Simulation summary

## ordered Sc0.125Al0.875N (space group Cm), Pd-for-Al substitution, ordered-alloy cell, site 2a, N coordination number 4, mean interatomic distance to these N atoms 1.91 Å
DFT (r2SCAN) results
remark: the spin is unsure
local magnetic moment on the Pd atom in charge state -2, within its PAW sphere: 0.60 Bohr magnetons